DFT results

Crystal	Space group	Case	Theory	Remark	Result
GeH(SiH3)(OH)-H + HF (Ge-H cleavage in water, SiGe cluster model)	-	3 further explicit waters, etchant at 1 mol/L, associative path	r2SCAN-D4/SMD//B3LYP-D4	this method missed its lab check	G(reactant complex) − G(separated reactants) at 25 °C 14.9 kJ/mol; G_rel of the 1st TS (Ge–F formation with 4-fold H transfer, 25 °C, separated reactants as reference) 51.5 kJ/mol; free energy of the adduct intermediate relative to the isolated reactants at 25 °C 11.3 kJ/mol; Gibbs energy ΔG of the second TS (germanium–hydrogen bond cleavage and 4 hydrogen transfers) relative to the separate reactants at 25 °C 105.4 kJ/mol; Gibbs energy ΔG of the post-reactive complex relative to the reactants at infinite separation (25 °C) -12.5 kJ/mol
amorphous SiCN:H dielectric whose H atomic fraction is 21% (represented by Si46N32C26H28)	-	reaction Si-H + NH3 → Si-NH2 + H2 of one molecule with one Si-H bond, at one 1.47 Å bond picked as typical, with the attacked Si bonded to 1 H, 2 N and 1 C, and the leaving H to 1 Si, before the molecule comes	r2SCAN+rVV10	the glass is a bond-switching model	net atomic charge on the attacked Si (Bader) 2.86 e; Bader charge on the leaving H atom -0.67 e
the aqueous equilibrium [Au(H2O)4]³⁺ + C2H3N3 ⇌ [Au(C2H3N3)(H2O)3]³⁺ + H2O	-	ligand, in any protonation state: 1,2,4-triazole	DLPNO-CCSD(T)/CBS//B3LYP-D4 plus ωB97M-V/SMD solvation with no outer waters	the same calculation in ωB97M-V/SMD missed its lab check; the method's mean absolute error on like measurements is 9.5 log units	common logarithm of the equilibrium binding constant at 25 °C 17.1
amorphous mixed oxide of indium, gallium and zinc in the atomic proportions 1:2:1	-	O atom (neighbours Ga at 1.89 Å (which has 4 O), Zn at 1.97 Å (4 O), Zn at 2.06 Å (4 O), In at 2.15 Å (5 O)), defect-free, quenched sample 2	HSE06 ΔSCF on r2SCAN geometries	not checked against measurements; a learned potential made the glass	O 1s chemical shift in binding energy, referenced to the average of all O sites in the defect-free film 0.65 eV
gaseous AlF3(NCMe)	-	name: (acetonitrile)trifluoroaluminium	ωB97M-V without VV10//ωB97X-D3(BJ)	not checked against measurements	α_iso (static, electronic) 7.46 Å³
gaseous BOCl2	-	name: dichlorooxoboron	binary-encounter-Bethe (BEB) theory on Hartree-Fock orbitals with an ωB97M-V threshold	not checked against measurements; its ionization threshold is unsure	peak total electron-impact ionisation cross-section 8.31 Å²; electron ionization (EI) cross-section peak energy 80 eV
Cu	Fm-3m	Al-N pair (Al on Cu's site and interstitial N), 108-site supercell, 4.05 Å apart, sharing 1 host neighbour, N beside 6 Cu	r2SCAN meta-GGA	-	change in total relaxation volume on association of the two defects -0.1 Å³; largest displacement among the host lattice atoms 0.14 angstrom; net Bader charge of aluminum 1.77 e; shortest Al-Cu interatomic distance 2.48 angstrom; distance of the aluminum atom from its nominal lattice position 0.04 angstrom; net Bader charge of nitrogen -1.21 e
pair of neutral Sb and Xe atoms in vacuum	-	lowest electronic state found, relative to the separate atoms	scalar-relativistic MP2	not checked against measurements	interatomic potential at 1.4 Å 71.94 eV; interatomic potential at 1.5 Å 51.10 eV; interatomic potential at 1.6 Å 36.39 eV; interatomic potential at 1.8 Å 18.48 eV; interatomic potential at 2 Å 9.490 eV; interatomic potential at 2.2 Å 5.081 eV